Task: estimate the HSE06 hybrid DFT result for Hg3STe2 (100) (space group Cmc2_1, orthorhombic) (13.4 Å thick layer).
Answer: ionization energy 5.56 eV

Task: estimate the B3LYP result for a neutral missing selenium atom (v_Se) (next to 4 Zn) in Hg3Zn3Se2Te4 (space group Pmm2, orthorhombic) (24-atom supercell).
Answer: calculated widest gap near the Fermi level 1.398 eV and calculated gap between filled and empty levels 1.398 eV

Task: estimate the HSE06 hybrid DFT result for a neutral missing silicon atom (v_Si) (site 3 of 3) in Ca2Pt3NiSi4 (space group P-4m2, tetragonal) (30-atom supercell, elemental reference states) (remark: doubtful: it includes the strain energy of another functional's geometry).
Answer: formation energy 1.96 eV

Task: estimate the PET-OMat-S (machine-learned potential) result for TiTa2Mo3 (space group P4/mmm, tetragonal).
Answer: bulk modulus 198 GPa